t-ZrO2 (001) slab in vacuum (P42/nmc, 8 cation layers), indexed on a 3.6 × 3.6 × 5.2 Å cell, with 2 H2O taken up on each face per 26 Å² cell; LDA on r²SCAN+rVV10 geometries (remark: not checked against measurements); energy of the crystal that it was cut from relative to the bulk monoclinic (P21/c) phase: 54.7 meV per cation
freestanding (111)-oriented HfO2 thin film 5 cation layers thick, cut from the ferroelectric orthorhombic Pca2_1 phase, polar axis c, with 2 × (O replaced by 2 F) on each face per 45 Å² cell; one-shot HSE06 on r²SCAN+rVV10 orbitals and geometries (remark: not checked against measurements); energy of the crystal that it was cut from relative to the bulk monoclinic (P21/c) phase: 71.9 meV per cation
a free-standing (112) film of 8 cation layers cut from tetragonal (P42/nmc) Hf0.5Zr0.5O2, indexed on a 3.6 × 3.6 × 5.2 Å cell, Hf and Zr in alternate planes, with 1 H2O taken up on each face per 37 Å² cell; PBEsol on r²SCAN+rVV10 geometries (remark: not checked against measurements); energy of the crystal that it was cut from relative to the bulk monoclinic (P21/c) phase: 106.6 meV per cation